DFT results

bare Mo(110), reaction Mo(CO)6 → Mo(CO)5* + CO*, 1.12 nm² cell
functional: RPBE//r2SCAN+rVV10
remark: r2SCAN+rVV10 missed its lab check on barriers; a higher saddle may lie on the way; the adsorbed molecule has a nearly broken bond
activation energy Ea referenced to the adsorbed state: 0.26 eV

Fd-3m Ge_(1−x)Te_x with x = 1.56% (6.8×10²⁰ substitutional Te atoms per cm³), periodic array of neutral dopants, at the undoped r2SCAN lattice, conduction band edge taken at L
functional: DFT-r2SCAN
remark: the same calculation in HSE06 missed its lab check
[m_opt(SOC) − m_opt(no SOC)]/m_opt(no SOC) for the rigid-band pristine host with the same number of electrons: 0.0 %

single K atom on unsupported 1H-phase MoTe2 monolayer with one substitutional O at an upper-face Te site, transition state for permeation through the layer
functional: r2SCAN+rVV10
closest K–Mo distance: 3.25 Å
E_def(sheet): 4.83 eV

hexagonal VSi2 (vanadium disilicide) [P6_222, no. 180], (11-22) facet, outer planes as cut: VSi2/VSi2/VSi/Si at depths of 0.0/0.3/1.5/1.6 Å
functional: RPBE//rev-vdW-DF2
remark: not checked against measurements
surface energy per unit area: 1.99 J/m2

bare Cu(111), reaction HfCp(NMe2)3 → C11H22HfN3* + H* (by C-H scission; HfCp(NMe2)3 = (cyclopentadienyl)tris(dimethylamido)hafnium) at a full inhibitor layer of pyrrole (bound by pyrrole → C4H4N* + ½ H2; 4.0 per nm²), less one molecule per cell,, 1.48 nm² cell
functional: rev-vdW-DF2//r2SCAN+rVV10
remark: not checked against measurements; a product has no bond to the surface, and might desorb
ΔE_rxn (separated reactants → adsorbed products): -0.48 eV

gaseous HfHF3⁻, doublet, anion of: trifluorohydridohafnium
functional: ωB97X-D3(BJ)
Hirshfeld spin on each F: 0.02

step NH2* + O* → NH* + OH* on the Ru/Si-terminated (110) facet of RuSi in the CsCl structure
functional: harmonic transition-state theory on r2SCAN+rVV10//rev-vdW-DF2
remark: the same calculation in rev-vdW-DF2 missed its lab check on barriers; a lower minimum lies just before the saddle
log10 of the forward rate constant in s⁻¹ at 200 °C, per site at unit coverages: 7.2
log10 of the forward rate constant in s⁻¹ at 300 °C, per site at unit coverages: 8.2
log10 of the forward rate constant in s⁻¹ at 400 °C, per site at unit coverages: 8.9

reaction TiCpCl* → TiCl* + (Cp)* on Si-terminated C54-TiSi2(111)
functional: harmonic transition-state theory on r2SCAN+rVV10//rev-vdW-DF2
remark: the same calculation in rev-vdW-DF2 missed its lab check on barriers; the surface itself rearranges; the saddle is mainly another motion than the bond's breaking
log10(k_rev/s⁻¹) at 300 °C, per site at unit coverages: 7.7

Si–Si bond oxidation in SiH2(OH)-SiH(SiH3)2 (Si cluster model) by aqueous HO2⁻, 1 M etchant, +3 explicit H2O, multi-step oxidation
functional: ωB97M-V/C-PCM//B3LYP-D4
remark: this method missed its lab check
ΔG‡ at 25 °C (maximum rise in G from the reactants or any prior minimum): 27.4 kJ mol⁻¹
log10 of the reaction rate per bond in 1/s from the Eyring equation at 25 °C with 1 M etchant: 8.0

amorphous SiOₓ with x = 1.5 (modelled as Si44O66), one H2 molecule, at one cell's lowest site, centred 3.05 Å from the nearest atom of the undisturbed glass, closest contact H to O 2.89 Å
functional: r2SCAN+rVV10
remark: not checked against measurements; the glass is a bond-switching model
incorporation energy relative to the isolated gas species (negative if bound): -0.14 eV
E_sol(with ZPE) − E_sol(without ZPE): 0.05 eV

polar o-phase (Pca21) Hf0.5Zr0.5O2 (001) film with 2 layers of metal ions and vacuum on both sides, polar axis along c, alternating Hf and Zr planes, 2 H2O adsorbed on each surface and 1 H⁺ transferred from the positive to the negative surface per 26 Å² cell
functional: r2SCAN+rVV10
remark: not checked against measurements; sensitive to the arrangement of H
difference in vacuum energy level, positively poled face minus negatively poled face: -0.18 eV

gas-phase ion-pair formation e⁻ + SnCl4(SMe2) → SnCl3(SMe2)⁺ + Cl⁻ + e⁻
functional: PBE0-D3(BJ)//ωB97X-D3(BJ)
remark: not checked against measurements
thermodynamic energy threshold E_thr at 0 K: 6.53 eV

a-In-Zn-O (cation ratio In:Zn = 1:3), O atom (of a hydroxyl; neighbours Zn at 2.03 Å (which has 4 O), Zn at 2.04 Å (4 O), Zn at 2.09 Å (4 O); H at 1.003 Å; 1.0 Å from the defect) at interstitial H (charge +1; as a hydroxyl; nearest metals Zn at 2.3 Å, Zn at 2.4 Å, Zn at 2.4 Å, Zn at 2.6 Å and Zn at 2.6 Å)
functional: LAK with a full core hole on r2SCAN geometries
remark: such values missed their lab check; a learned potential made the glass
O K-edge absorption onset shift relative to the same atom without the defect: 1.90 eV
O K-edge NEXAFS centroid shift referenced to the same atom without the defect: 1.23 eV

intermediate along the protonolysis pathway AlCl3(g) + N2H4(g) → Al(NH2NH)Cl2(g) + HCl(g), singlet, whose only reacting bonds are the old H-N and the new Al-N, off the path
functional: PBE0-D3(BJ)//ωB97X-D3(BJ)
remark: not checked against measurements
H_rel (298 K, separated reactants as zero): -4.6 kJ mol⁻¹

rearranged OH-bearing amorphous Ta2O5 surface at an adsorbed HF coverage of 6.3 nm⁻², reaction HF(g) → HF(surface, split or whole), lateral cell area of 1.27 nm²
functional: rev-vdW-DF2//r2SCAN+rVV10
remark: not checked against measurements; a rebuilt layer, which a real surface needn't reach; one patch of a glass that a learned potential made
integral reaction energy at this coverage, averaged from zero coverage: -1.12 eV
mean ΔE_rxn from 4.7 nm⁻² up to this coverage: -0.99 eV

cubic Rh (rhodium) [Fm-3m, no. 225], bound vacancy–carbon pair, C adjacent to 5 Rh, including the cost of creating the vacancy, diamond as the carbon source
functional: r2SCAN+rVV10 on rescaled r2SCAN geometries
remark: not checked against measurements
solution energy without ZPE correction: 2.48 eV

the reaction SiHC(CH3)(NCH3)2* → Me-amd* + SiH* on Ir(111), Me-amd: N,N'-dimethylacetamidinate
functional: harmonic transition-state theory on r2SCAN+rVV10//rev-vdW-DF2
remark: the same calculation in rev-vdW-DF2 missed its lab check on barriers; no saddle, as the path falls straight to the products; a reactant or product has no intact minimum
log10(k_rev/s⁻¹) at 300 °C, per site at unit coverages: -5.9

amorphous InGaZnO4, Zn atom (neighbours O at 1.93, 1.99 and 2.09 Å; H at 1.68 Å; nearest metal Ga at 3.09 Å; 1.68 Å from the defect) at interstitial H (charge -1; as H on metal; nearest metals Zn at 1.7 Å, Ga at 1.7 Å, Zn at 2.7 Å, Ga at 3.2 Å and Ga at 3.2 Å)
functional: LAK on r2SCAN geometries
remark: such values missed their lab check; a learned potential made the glass; usually not the lowest form at this charge; the sign means little, as η is near 1
⁶⁷Zn NMR quadrupolar coupling parameter C_Q: -15.6 MHz
η (EFG): 0.97

gaseous SiH(vinyl), name: hydrido(vinyl)silicon
functional: ωB97M-V//ωB97X-D3(BJ)
multiplicity of the most stable spin state: 1

TiCl4 adsorbed at the bare (100) facet of NiO, undissociated, 0.73 molecules/nm²
functional: r2SCAN+rVV10
remark: no Hubbard U
net Bader charge of the adsorbate: -0.26 e
vacuum level shift upon adsorption: 0.59 eV
modulus of the adsorbate's Hirshfeld-projected spin magnetic moment: 0.00 Bohr magnetons

the gas-phase dissociative electron attachment e⁻ + Ru(allyl)I(CO)3 → Ru(allyl)I(CO)2⁻ + CO
functional: PBE0-D3(BJ)//ωB97X-D3(BJ)
remark: not checked against measurements
thermodynamic energy threshold E_thr at 0 K: -0.56 eV

a-Ga-Zn-O (cation ratio Ga:Zn = 2:1), Ga atom (bonded to 5 O and 1 H; to 5 O without the defect; 1.76 Å from the defect) at interstitial H (charge -1; as H on metal; nearest metals Ga at 1.7 Å, Ga at 1.8 Å, Ga at 3.2 Å, Ga at 3.3 Å and Ga at 3.6 Å)
functional: HSE06 on r2SCAN geometries
remark: such values missed their lab check; a learned potential made the glass; usually not the lowest form at this charge; includes a lasting rearrangement of the glass
⁷¹Ga QCC (C_Q): 11.2 MHz

NbH2 + H⁻ channel of DEA to gaseous NbH3
functional: r2SCAN-D4//ωB97X-D3(BJ)
remark: not checked against measurements; a structure keeps a stray imaginary mode
thermodynamic energy threshold E_thr at 0 K: 1.99 eV

the gas-phase dissociative electron attachment e⁻ + AsEt3 → AsEt2⁻ + C2H5
functional: r2SCAN-D4//ωB97X-D3(BJ)
remark: not checked against measurements
thermodynamic energy threshold E_thr at 0 K: 1.64 eV

wurtzite-type AlN doped with titanium on 2.08% of the cation sites and carbon on 2.08% of the anion sites, relaxed lattice parameters and positions (zero stress), one Al47TiCN47 SQS, no configurational averaging
functional: DFT (LDA)
remark: the same calculation in r2SCAN+rVV10 missed its lab check
high-frequency dielectric constant perpendicular to the c axis: 4.56
high-frequency dielectric constant parallel to the c axis: 4.87

gaseous SnS, name: tin monosulfide
functional: ωB97X-D3(BJ)
Hirshfeld charge on Sn: 0.37 e
Hirshfeld charge on S: -0.37 e

splitting of the Si–Cl bond in Si(SiH3)3–Cl (a cluster mimicking Si after halogen-based etching) on reaction with NH3 under aqueous conditions, with 3 extra explicit water molecules and 1 M etchant, via an associative route
functional: LC-ωPBE-D3(BJ)/SMD//B3LYP-D4
remark: this method missed its lab check; no saddle was found, so a constrained structure stands in for it
ΔG of TS2 vs. separated reactants (Si–Cl cleavage, 25 °C): 47.3 kJ mol⁻¹

inward transport of carbon atoms at the (111)-oriented palladium surface, 1.7 C atoms/nm², from the lowest-energy site within 2.15 Å below the surface to the lowest-energy site at a depth of 2.15–4.3 Å
functional: RPBE on rescaled rev-vdW-DF2 geometries
overall electronic energy barrier (w/o ZPVE): 1.55 eV

interstitial W inside the layer in free-standing monolayer WSe2 (2H) under 2% biaxial tension
functional: rev-vdW-DF2
stable charge state at midgap Fermi level: 0.00 e

gas-phase reaction GeMe3(O2CH) → GeMe3 + O2CH
functional: a collision-limit estimate on ωB97M(2)//PBE0-D3(BJ)
remark: not checked against measurements
upper-bound log10 k(p→∞) at 200 °C, with k in s⁻¹: -30.5
upper-bound log10 k(p→∞) at 300 °C, with k in s⁻¹: -21.8
upper-bound log10 k(p→∞) at 400 °C, with k in s⁻¹: -15.8

C adatom on Ni(111)
functional: RPBE
shortest distance to an Ni atom at the most stable adsorption site: 1.77 Å
adsorption height at the most stable site, measured from the clean surface's topmost atom: 0.99 Å
Bader charge q in the most favorable site: -0.57 e
magnitude of the Hirshfeld atomic spin population N↑ − N↓ of the adatom at the minimum-energy site: 0.03 Bohr magnetons
ΔE(hcp − fcc): -0.056 eV

gaseous GeOI2⁺, doublet, cation of: diiodooxogermanium
functional: ωB97X-D3(BJ)
Hirshfeld charge on Ge: 0.54 e
Hirshfeld charge on O: -0.09 e
Hirshfeld charge on each I atom: 0.27 e
Hirshfeld spin population on the Ge atom: 0.02
Hirshfeld spin population on the O atom: 0.92
Hirshfeld spin on each I: 0.03